Relaxed structures from a DFT study of the reaction SiHCl3(g) → SiCl3* + H* (dissociative adsorption; SiCl3 goes to the Sn atom and H to the Ge atom) at the two atoms of one dimer (bare Ge and bare Sn) on clean Ge(001)-2×1

They can include metastable forms and reference structures, such as a clean host or a free molecule. Learned potentials proposed many of the starting structures, and made any amorphous part.

A slab (Cl3Ge111H33SiSn), relaxed in r2SCAN+rVV10 with the first 64 atoms held:
149
Lattice="16.001 0 0 0 16.001 0 0 0 27.5" pbc="T T F"
H 2 0.829 6
H 6 0.829 6
H 10.001 0.829 6
H 14.001 0.829 6
H 2 3.171 6
H 6 3.171 6
H 10.001 3.171 6
H 14.001 3.171 6
H 2 4.829 6
H 6 4.829 6
H 10.001 4.829 6
H 14.001 4.829 6
H 2 7.171 6
H 6 7.171 6
H 10.001 7.171 6
H 14.001 7.171 6
H 2 8.83 6
H 6 8.83 6
H 10.001 8.83 6
H 14.001 8.83 6
H 2 11.172 6
H 6 11.172 6
H 10.001 11.172 6
H 14.001 11.172 6
H 2 12.83 6
H 6 12.83 6
H 10.001 12.83 6
H 14.001 12.83 6
H 2 15.172 6
H 6 15.172 6
H 10.001 15.172 6
H 14.001 15.172 6
Ge 2 2 7
Ge 6 2 7
Ge 10.001 2 7
Ge 14.001 2 7
Ge 2 6 7
Ge 6 6 7
Ge 10.001 6 7
Ge 14.001 6 7
Ge 2 10.001 7
Ge 6 10.001 7
Ge 10.001 10.001 7
Ge 14.001 10.001 7
Ge 2 14.001 7
Ge 6 14.001 7
Ge 10.001 14.001 7
Ge 14.001 14.001 7
Ge 0 2 8.414
Ge 4 2 8.414
Ge 8.001 2 8.414
Ge 12.001 2 8.414
Ge 0 6 8.414
Ge 4 6 8.414
Ge 8.001 6 8.414
Ge 12.001 6 8.414
Ge 0 10.001 8.414
Ge 4 10.001 8.414
Ge 8.001 10.001 8.414
Ge 12.001 10.001 8.414
Ge 0 14.001 8.414
Ge 4 14.001 8.414
Ge 8.001 14.001 8.414
Ge 12.001 14.001 8.414
Ge 4.066 0 9.824
Ge 7.99 0 9.826
Ge 12.067 0 9.823
Ge 15.991 0 9.824
Ge 4.012 3.998 9.822
Ge 7.943 4.001 9.828
Ge 12.01 3.999 9.826
Ge 15.939 3.998 9.82
Ge 4.06 8 9.822
Ge 7.985 8.001 9.823
Ge 12.061 8 9.824
Ge 15.983 8.001 9.827
Ge 4.012 12.002 9.822
Ge 7.943 12 9.828
Ge 12.012 12.001 9.825
Ge 15.94 12.003 9.82
Ge 2.035 0.001 11.145
Ge 10.037 -0.001 11.145
Ge 1.968 4 11.143
Ge 2.03 8.001 11.144
Ge 10.028 8 11.143
Ge 1.968 12.001 11.143
Ge 9.972 4.01 11.16
Ge 9.973 11.988 11.158
Ge 6.033 0 11.331
Ge 14.035 0 11.328
Ge 5.968 3.996 11.323
Ge 13.973 3.995 11.32
Ge 6.026 8.001 11.325
Ge 14.025 8.001 11.333
Ge 5.968 12.005 11.324
Ge 13.973 12.007 11.32
Ge 2 2.001 12.534
Ge 10.003 1.999 12.542
Ge 1.997 6 12.532
Ge 9.998 6.016 12.547
Ge 1.998 10.002 12.534
Ge 9.998 9.984 12.547
Ge 2.001 14.001 12.533
Ge 10.003 13.999 12.537
Ge 6 2.001 12.79
Ge 14.002 1.998 12.788
Ge 5.989 5.996 12.778
Ge 13.996 5.988 12.78
Ge 5.99 10.006 12.777
Ge 13.996 10.014 12.779
Ge 6.001 14.001 12.792
Ge 14.002 14.003 12.789
Ge 3.914 1.873 14.129
Ge 11.922 1.851 14.136
Ge 0.087 2.127 14.127
Ge 8.084 2.128 14.135
Ge 0.079 5.863 14.12
Ge 8.074 5.867 14.105
Ge 3.91 6.129 14.125
Ge 11.922 6.089 14.129
Ge 3.913 9.875 14.127
Ge 11.923 9.918 14.129
Ge 0.078 10.135 14.12
Ge 8.074 10.135 14.103
Ge 0.088 13.87 14.128
Ge 8.088 13.874 14.132
Ge 3.914 14.131 14.129
Ge 11.921 14.156 14.134
Ge 8.988 0.002 14.926
Ge 3.014 4.001 14.916
Ge 11.007 3.97 14.885
Ge 0.967 7.999 14.898
Ge 3.014 12.003 14.917
Ge 11.008 12.037 14.886
Ge 0.988 15.999 14.914
Ge 8.865 8.002 14.995
Ge 3.378 0.001 15.741
Ge 0.622 4 15.739
Ge 8.626 4.01 15.731
Ge 3.354 8.001 15.728
Ge 0.622 11.998 15.74
Ge 8.626 11.992 15.73
Ge 11.381 0.002 15.754
Sn 11.431 8.003 16.007
H 7.723 8.019 16.702
Si 7.091 8.034 18.061
Cl 5.979 6.356 18.233
Cl 5.954 9.7 18.186
Cl 8.567 8.065 19.439

A slab (Cl3Ge111H33SiSn), relaxed in r2SCAN+rVV10 with the first 64 atoms held:
149
Lattice="16.001 0 0 0 16.001 0 0 0 27.5" pbc="T T F"
H 2 0.829 6
H 6 0.829 6
H 10.001 0.829 6
H 14.001 0.829 6
H 2 3.171 6
H 6 3.171 6
H 10.001 3.171 6
H 14.001 3.171 6
H 2 4.829 6
H 6 4.829 6
H 10.001 4.829 6
H 14.001 4.829 6
H 2 7.171 6
H 6 7.171 6
H 10.001 7.171 6
H 14.001 7.171 6
H 2 8.83 6
H 6 8.83 6
H 10.001 8.83 6
H 14.001 8.83 6
H 2 11.172 6
H 6 11.172 6
H 10.001 11.172 6
H 14.001 11.172 6
H 2 12.83 6
H 6 12.83 6
H 10.001 12.83 6
H 14.001 12.83 6
H 2 15.172 6
H 6 15.172 6
H 10.001 15.172 6
H 14.001 15.172 6
Ge 2 2 7
Ge 6 2 7
Ge 10.001 2 7
Ge 14.001 2 7
Ge 2 6 7
Ge 6 6 7
Ge 10.001 6 7
Ge 14.001 6 7
Ge 2 10.001 7
Ge 6 10.001 7
Ge 10.001 10.001 7
Ge 14.001 10.001 7
Ge 2 14.001 7
Ge 6 14.001 7
Ge 10.001 14.001 7
Ge 14.001 14.001 7
Ge 0 2 8.414
Ge 4 2 8.414
Ge 8.001 2 8.414
Ge 12.001 2 8.414
Ge 0 6 8.414
Ge 4 6 8.414
Ge 8.001 6 8.414
Ge 12.001 6 8.414
Ge 0 10.001 8.414
Ge 4 10.001 8.414
Ge 8.001 10.001 8.414
Ge 12.001 10.001 8.414
Ge 0 14.001 8.414
Ge 4 14.001 8.414
Ge 8.001 14.001 8.414
Ge 12.001 14.001 8.414
Ge 4.065 0 9.823
Ge 7.99 0.001 9.824
Ge 12.07 0.001 9.821
Ge 15.993 0.001 9.823
Ge 4.012 3.999 9.821
Ge 7.944 4.001 9.827
Ge 12.012 3.998 9.824
Ge 15.94 3.999 9.82
Ge 4.061 8.001 9.823
Ge 7.985 8.001 9.824
Ge 12.061 8.002 9.824
Ge 15.983 8 9.826
Ge 4.011 12.002 9.823
Ge 7.943 11.999 9.829
Ge 12.008 11.998 9.829
Ge 15.939 12.003 9.821
Ge 10.038 -0.001 11.139
Ge 1.968 3.999 11.143
Ge 2.029 8 11.142
Ge 10.028 8 11.143
Ge 1.967 11.999 11.145
Ge 2.036 15.999 11.145
Ge 9.975 4.005 11.157
Ge 9.968 11.978 11.168
Ge 6.032 0.003 11.328
Ge 14.038 0.002 11.325
Ge 5.968 3.999 11.321
Ge 13.974 3.996 11.321
Ge 6.027 8.005 11.327
Ge 14.026 8.001 11.333
Ge 5.967 12.006 11.325
Ge 13.972 12.006 11.322
Ge 2.001 1.999 12.533
Ge 10.004 1.995 12.54
Ge 1.998 5.999 12.532
Ge 10.005 6.013 12.537
Ge 1.997 9.998 12.533
Ge 2.004 13.998 12.535
Ge 10.009 14 12.529
Ge 9.993 9.972 12.569
Ge 5.999 2.004 12.788
Ge 14.003 2 12.787
Ge 5.99 5.999 12.775
Ge 13.997 5.989 12.781
Ge 5.987 10.01 12.784
Ge 13.998 10.012 12.781
Ge 5.998 14.005 12.788
Ge 14.007 14.006 12.785
Ge 3.914 1.874 14.128
Ge 11.922 1.855 14.136
Ge 0.088 2.127 14.127
Ge 8.082 2.142 14.132
Ge 0.081 5.866 14.121
Ge 8.083 5.881 14.085
Ge 3.912 6.131 14.125
Ge 11.922 6.091 14.129
Ge 3.907 9.873 14.127
Ge 11.929 9.915 14.138
Ge 0.08 10.132 14.122
Ge 8.06 10.143 14.134
Ge 0.089 13.871 14.128
Ge 8.092 13.9 14.114
Ge 3.916 14.131 14.133
Ge 11.928 14.166 14.127
Ge 0.989 -0.001 14.915
Ge 8.99 0.021 14.924
Ge 3.013 4.003 14.913
Ge 11.003 3.973 14.885
Ge 0.973 7.998 14.903
Ge 3.012 12.002 14.918
Ge 11.024 12.045 14.871
Ge 8.856 8.006 15.007
Ge 3.379 0.003 15.742
Ge 0.623 4.001 15.739
Ge 8.62 4.027 15.722
Ge 3.363 8.001 15.736
Ge 0.621 11.998 15.74
Ge 8.65 12.035 15.711
Ge 11.383 0.006 15.754
Sn 11.425 8 16.013
Cl 7.122 7.522 17.458
Cl 5.694 10.519 17.601
H 8.495 9.974 18.043
Si 7.192 9.373 18.345
Cl 6.955 9.138 20.341

A slab (Cl3Ge111H33SiSn), relaxed in r2SCAN+rVV10 with the first 64 atoms held:
149
Lattice="16.001 0 0 0 16.001 0 0 0 27.5" pbc="T T F"
H 2 0.829 6
H 6 0.829 6
H 10.001 0.829 6
H 14.001 0.829 6
H 2 3.171 6
H 6 3.171 6
H 10.001 3.171 6
H 14.001 3.171 6
H 2 4.829 6
H 6 4.829 6
H 10.001 4.829 6
H 14.001 4.829 6
H 2 7.171 6
H 6 7.171 6
H 10.001 7.171 6
H 14.001 7.171 6
H 2 8.83 6
H 6 8.83 6
H 10.001 8.83 6
H 14.001 8.83 6
H 2 11.172 6
H 6 11.172 6
H 10.001 11.172 6
H 14.001 11.172 6
H 2 12.83 6
H 6 12.83 6
H 10.001 12.83 6
H 14.001 12.83 6
H 2 15.172 6
H 6 15.172 6
H 10.001 15.172 6
H 14.001 15.172 6
Ge 2 2 7
Ge 6 2 7
Ge 10.001 2 7
Ge 14.001 2 7
Ge 2 6 7
Ge 6 6 7
Ge 10.001 6 7
Ge 14.001 6 7
Ge 2 10.001 7
Ge 6 10.001 7
Ge 10.001 10.001 7
Ge 14.001 10.001 7
Ge 2 14.001 7
Ge 6 14.001 7
Ge 10.001 14.001 7
Ge 14.001 14.001 7
Ge 0 2 8.414
Ge 4 2 8.414
Ge 8.001 2 8.414
Ge 12.001 2 8.414
Ge 0 6 8.414
Ge 4 6 8.414
Ge 8.001 6 8.414
Ge 12.001 6 8.414
Ge 0 10.001 8.414
Ge 4 10.001 8.414
Ge 8.001 10.001 8.414
Ge 12.001 10.001 8.414
Ge 0 14.001 8.414
Ge 4 14.001 8.414
Ge 8.001 14.001 8.414
Ge 12.001 14.001 8.414
Ge 4.064 0 9.823
Ge 7.989 0 9.825
Ge 12.067 0 9.823
Ge 15.99 0 9.824
Ge 4.012 3.999 9.822
Ge 7.944 4.001 9.828
Ge 12.012 3.999 9.826
Ge 15.94 3.999 9.821
Ge 4.061 8 9.822
Ge 7.986 8 9.823
Ge 12.062 8 9.824
Ge 15.984 8.001 9.827
Ge 4.012 12.002 9.822
Ge 7.943 12 9.828
Ge 12.01 12 9.827
Ge 15.94 12.004 9.82
Ge 2.034 0.001 11.144
Ge 1.968 4.001 11.144
Ge 2.03 8.001 11.144
Ge 10.029 7.998 11.142
Ge 1.968 12.001 11.144
Ge 10.037 15.997 11.144
Ge 9.974 4.007 11.159
Ge 9.971 11.985 11.162
Ge 6.031 -0.001 11.328
Ge 14.035 0.001 11.328
Ge 5.969 3.998 11.323
Ge 13.974 3.997 11.322
Ge 6.027 8.001 11.325
Ge 14.026 8.001 11.334
Ge 5.968 12.005 11.324
Ge 13.974 12.008 11.32
Ge 1.999 2.001 12.534
Ge 10.003 1.996 12.538
Ge 2 6.001 12.533
Ge 10.002 6.014 12.544
Ge 1.998 10.001 12.534
Ge 2 14.001 12.533
Ge 10.002 13.997 12.539
Ge 9.995 9.977 12.551
Ge 5.996 1.999 12.785
Ge 14.002 2 12.788
Ge 5.992 5.996 12.779
Ge 13.999 5.99 12.784
Ge 5.991 10.006 12.777
Ge 14.001 10.015 12.778
Ge 6 14.001 12.791
Ge 14.002 14.005 12.79
Ge 3.913 1.873 14.128
Ge 11.919 1.856 14.135
Ge 0.086 2.128 14.128
Ge 8.081 2.12 14.124
Ge 0.084 5.868 14.124
Ge 8.081 5.872 14.099
Ge 3.914 6.132 14.127
Ge 11.924 6.093 14.131
Ge 3.913 9.876 14.125
Ge 11.926 9.931 14.122
Ge 0.082 10.133 14.124
Ge 8.072 10.131 14.112
Ge 0.087 13.871 14.128
Ge 8.086 13.873 14.132
Ge 3.913 14.132 14.128
Ge 11.92 14.161 14.136
Ge 0.987 -0.001 14.915
Ge 8.986 -0.001 14.925
Ge 3.015 4.003 14.915
Ge 11.005 3.974 14.887
Ge 0.977 8 14.909
Ge 3.013 12.004 14.915
Ge 11.005 12.044 14.888
Ge 8.858 8.002 15.011
Ge 3.378 0.002 15.741
Ge 0.623 4 15.74
Ge 8.616 4.001 15.715
Ge 3.37 8.004 15.737
Ge 0.622 12 15.74
Ge 8.623 11.994 15.734
Ge 11.378 0.008 15.754
Sn 11.444 8.022 15.998
Cl 7.166 7.876 17.432
H 9.431 6.15 17.856
Si 8.444 6.851 18.682
Cl 7.355 5.539 19.769
Cl 9.356 8.192 19.893
